crystal & symmetry & system & method & remark & result \\
\hline
amorphous Si$_{3}$N$_{4}$ surface with 4.3 NH$_{2}$ nm⁻² and 4.3 NH nm⁻² & - & reaction N-H* + MoCl5 → N-MoCl4* + HCl at a full inhibitor layer of 1,2-ethanedithiol (bound by ethanedithiol + NH2* → C2H5S2* + NH3; 3.4 per nm²), surface cell area 1.16 nm² & HSE06-D3(BJ)//r2SCAN+rVV10 & not checked against measurements; its edge-sharing tetrahedra may be unusually reactive; one patch of a glass that a learned potential made; the reference layer relaxed to a lower form; the slab has a lower form & transition-state energy relative to the separated reactants 1.07 eV; barrier height measured from the adsorbed state 2.27 eV; ΔE$_{TS}$ = E$_{TS}$(with inhibitor) − E$_{TS}$(without inhibitor), best site on each surface 2.34 eV; reaction energy from the separated reactants to the adsorbed products -0.25 eV; energy of the separated products relative to the separated reactants -0.40 eV \\
clean, distorted cubic TaN(100) surface & - & Cl atom (bonded to Si, and to Ta of the surface) of intact adsorbed SiMe3Cl, areal coverage of 0.65 per square nanometer & r2SCAN ΔSCF on r2SCAN+rVV10 geometries & not checked against measurements; the thin slab distorts; the surface is metastable, as it has a lower form; the slab is probably too thin, so it may be 0.4 eV off; at best metastable, as a reacted form is lower & initial-state part of the Cl 2p3/2 shift (relative to Cl bonded to Si in gaseous SiMe3Cl, after adding the adsorbate-free surface's work function) 1.52 eV \\
wurtzite GaN with Ca on 4.17% of the cation sites and Ti on 4.17% of the cation sites & - & stress-free, one quasi-random Ga44Ca2Ti2N48 cell, uniform polarization reversal through the layered hexagonal structure & r2SCAN+rVV10 & - & V‡ per cation site 22.52 Å3; ratio of lattice constants c/a at the transition state 1.398; computed bandgap (at the transition state) 1.91 eV \\
gas-phase reaction Al(CH3CH(CH2)CH3)2(acac) → Al(CH3C(O)CHC(CH2)O)(CH3CH(CH2)CH3) + CH3CH(CH3)CH3 & - & acac: acetylacetonate & CCSD(T)//PBE0-D3(BJ) & not checked against measurements & molar enthalpy of reaction at 298 K 81.0 kJ mol⁻¹ \\
amorphous WO$_{3}$, OH coverage 4.1 nm⁻² (native WOx model) & - & reaction MoCp2H2 → MoH(C5H5)2* + H* (MoCp2H2 = bis(cyclopentadienyl)dihydridomolybdenum), surface cell area 1.46 nm² & rev-vdW-DF2//r2SCAN+rVV10 & r2SCAN+rVV10 missed its lab check on barriers; a higher saddle may lie on the way; an unconfirmed saddle; one patch of a glass that a learned potential made & barrier height measured from the adsorbed state 1.35 eV; transition-state energy relative to the separated reactants 0.13 eV \\
bixbyite indium oxide & - & S at the O position & DFT-HSE06 & a further charge may be stable & highest stable charge state 6 e; lowest charge state that is stable 0.00 e \\
hydrogenated amorphous silicon carbonitride (a-SiCN:H, 21 at.% H, Si$_{46}$N$_{32}$C$_{26}$H$_{28}$ cell) & - & reaction Si-N + HF → Si-F + H-N of one molecule with one Si-N bond, lowest identified by screening such bonds & rev-vdW-DF2 on r2SCAN+rVV10 geometries & barely checked against measurements; the glass is a bond-switching model; this glass's gap and easiest reactions may be those of defects; probably about 0.2 eV too low, to judge by coupled cluster on molecules & E$_{TS}$ (vs. free gas + empty glass) -0.19 eV \\
clean Pt(111) surface & - & tetrakis(ethylmethylamido)hafnium adsorbed, surface cell area 1.07 nm² & RPBE//r2SCAN+rVV10 & not checked against measurements; crowded by its periodic images; its electronic state is in doubt & molecular E$_{ads}$, negative for exothermic adsorption 0.37 eV \\
Al$_{0.67}$Sc$_{0.33}$N in the NaCl (B1) structure with 18.8% titanium on the metal sites and compensating metal vacancies on 6.25% of them & - & stress-free, Al$_{20}$Sc$_{16}$Ti$_{9}$N$_{48}$ SQS supercell, one configuration & HSE06 on r2SCAN+rVV10 geometries & not checked against measurements & valence-band-edge shift from the wurtzite phase, referenced to the anions -0.03 eV; CBO with respect to the wurtzite phase (anion-aligned, positive if higher than in wurtzite) -1.15 eV \\
a-SiO$_{2}$ slab with 4.1 surface OH per nm² & - & inhibitor layer of methoxytrimethylsilane (bound by SiMe3(OMe) + H* → SiC3H9* + CH4O), surface cell area 1.45 nm² & HSE06-D3(BJ)//r2SCAN+rVV10 & r2SCAN+rVV10 missed its lab check on layers' densities and losses; one patch of a glass that a learned potential made; the slab has a lower form; this layer may not form & differential adsorption reaction energy per molecule, 0 → 0.7 molecules/nm² (negative = exothermic) -0.60 eV; differential adsorption reaction energy per molecule, 0.7 → 1.4 molecules/nm² (negative = exothermic) -0.58 eV; differential adsorption reaction energy per molecule, 1.4 → 2.1 molecules/nm² (negative = exothermic) -0.39 eV; differential adsorption reaction energy per molecule, 2.1 → 2.8 molecules/nm² (negative = exothermic) -0.21 eV; differential adsorption reaction energy per molecule, 2.8 → 3.4 molecules/nm² (negative = exothermic) 0.20 eV \\
gas-phase dissociation GaPhCl2 → GaCl2 + Ph & - & - & B2GP-PLYP-D3(BJ)//ωB97X-D3(BJ) & not checked against measurements & energy required to break the bond at T = 0 K 3.77 eV \\
non-crystalline In–Ga–Zn oxide with [In]:[Ga]:[Zn] = 3:1:2 & - & Ga atom (bonded to 5 O at 1.83 to 2.17 Å), quenched sample no. 4, free of defects & LAK on r2SCAN geometries & such values missed their lab check; a learned potential made the glass & C_Q(⁷¹Ga) -21.4 MHz \\
K + K system (two neutral atoms in free space) & - & lowest-lying state found, measured from the free-atom dissociation limit & scalar-relativistic ωB97M-V & not checked against measurements & interaction potential at an internuclear distance of 0.2 Å 7128.0 eV; interaction potential at an internuclear distance of 0.25 Å 4586.1 eV; interaction potential at an internuclear distance of 0.3 Å 3088.6 eV; interaction potential at an internuclear distance of 0.35 Å 2121.4 eV; interaction potential at an internuclear distance of 0.4 Å 1511.1 eV; interaction potential at an internuclear distance of 0.45 Å 1114.0 eV \\
tetragonal P42/nmc HfO$_{2}$ & - & +3% biaxial strain relative to the polar phase's (011) plane, lowest-energy orientation for this phase & r2SCAN+rVV10 & the tetragonal cell is distorted, and is tetragonal only on average & mean Bader charge on Hf atoms 2.73 e; mean Bader charge on O atoms -1.36 e \\
bare Co(0001) surface & - & ordered monolayer of the carboxylic acid C12H24O2 (R-COOH → RCOO* + ½ H2, R = undecyl), 3.81 × 10¹⁴ molecules/cm², 1 per cell & rev-vdW-DF2 & not checked against measurements; uncertain by about 0.2 μB & adsorbate-induced shift in the spin moment of the FM slab -0.1 μB per molecule \\
Sn at the Σ5 (210)[001] symmetric tilt grain boundary in fcc Ir & - & substituting for Ir, 1.21 solute atoms per nm² & LAK + Landauer transport & the same calculation in r2SCAN missed its lab check on pure metals' clean boundaries; may not be converged & Δγ$_{GB}$ (specific resistance change from the clean GB) 0.079 fΩ m²; area-specific resistance 0.564 fΩ m²; mean electron reflectivity 53.2 %; ballistic Landauer conductance per unit area 0.9444 ×10¹⁵ S/m² \\
non-crystalline In–Ga–Zn oxide with [In]:[Ga]:[Zn] = 2:1:3 & - & In atom (bonded to 6 O; 3.88 Å from the defect) at an O vacancy holding one H (charge +1; as H on metal; the missing O was bonded to 1 In, 1 Ga and 2 Zn; nearest metals Ga at 1.8 Å, Zn at 2.0 Å, Zn at 2.4 Å, In at 2.6 Å and Zn at 3.5 Å) & LAK on r2SCAN geometries & such values missed their lab check, which had only other elements; a learned potential made the glass; the sign means little, as η is near 1 & QCC C_Q for In-115 225 MHz \\
polar orthorhombic (Pca21) Hf0.5Zr0.5O2 with Ti on 12.5% of the cation sites & - & (001) film at +2% biaxial strain, one quasi-random Hf14Zr14Ti4O64 cell, single domain, axis 1 the long one and 3 along the polarization as counted from fluorite & DFT (LDA) & not checked against measurements & e33 piezoelectric coefficient -2.64 C/m2; e31 piezoelectric coefficient -3.79 C/m2; e32 piezoelectric coefficient -2.56 C/m2; e15 piezoelectric coefficient -0.62 C/m2; e24 piezoelectric coefficient 0.56 C/m2 \\
C dangling bond (backed by three Si) with N in place of the C near the interface of Al2O3 on 4H-SiC(0001) & - & 1.1 Å inside 4H-SiC from interface 2, Al$_{2}$O$_{3}$/4H-SiC on the (000$\bar{1}$) C face & DFT-r2SCAN & one site in one model; shallow levels aren't counted & lowest-energy charge state throughout the 4H-SiC gap 0.00 e \\
clean W(110) surface & - & dicarbonyl(methylcyclopentadienyl)(nitrosyl)molybdenum adsorbed on a full inhibitor layer of butanethiol (bound by BuSH → C4H9* + S* + ½ H2; 2.7 per nm²), surface cell area 1.48 nm² & transition-state theory on rev-vdW-DF2//r2SCAN+rVV10 & not checked against measurements; with estimated vibrations & molecular desorption activation energy from the local Arrhenius slope at 250 °C 0.58 eV; log10 of the rate coefficient for molecular desorption in s⁻¹ at 150 °C 11.0; log10 of the rate coefficient for molecular desorption in s⁻¹ at 250 °C 12.3 \\
ZnInGaO$_{4}$ (indium gallium zinc oxide) & R3m & P at the O position, ordered model, off-center P at the O site with 3 Ga and 1 Zn neighbors, q = +1, defect density 1e20 cm⁻³, without phonon-carrier scattering & PBEsol (partly with r2SCAN force constants) + T-matrix and Boltzmann transport & the same calculation in r2SCAN missed its lab check on dopants that give free carriers; the defect's scattering is probably a little low; the real, disordered material conducts heat much less well & average phonon-defect scattering rate at 0.5 THz due to force-constant changes only 0.050 ns⁻¹; average phonon-defect scattering rate at 1 THz due to force-constant changes only 0.97 ns⁻¹; average phonon-defect scattering rate at 1.5 THz due to force-constant changes only 7.3 ns⁻¹; average phonon-defect scattering rate at 2 THz due to force-constant changes only 57 ns⁻¹; average phonon-defect scattering rate at 3 THz due to force-constant changes only 64 ns⁻¹; average phonon-defect scattering rate at 4 THz due to force-constant changes only 110 ns⁻¹ \\
the gas-phase reaction Co(acac)(C2H4)2 → Co(acac)(C2H4) + C2H4 & - & acac: acetylacetonato & PBE0-D3(BJ) & this method missed its lab check; a ground state's spin is unsure & DH_298 (bond dissociation enthalpy) 55.5 kJ mol⁻¹; reaction entropy at a temperature of 298 K and a pressure of 1 bar 165 J/(mol K) \\
AlH3(N(CH3)3) adsorbed on Al-terminated Al3Ti(110) & - & - & rev-vdW-DF2 & - & nearest-neighbour distance from adsorbate Al to surface Al 2.67 Å; d(Al_ads–Ti_surf), shortest 2.71 Å; d(H_ads–Al_surf), shortest 1.70 Å; r(Al–N) within the adsorbate 2.12 Å; r(C–N) within the adsorbate 1.49 Å; length of the longest Al-H bond within the adsorbed species 1.99 Å \\
surface step Ru(OH)(ads) → RuO(ads) + H(ads) on CsCl-structured RuSi(110) with mixed Ru/Si termination & - & - & rev-vdW-DF2 & this method missed its lab check & E$_{a}$ from the adsorbed reactant 1.41 eV \\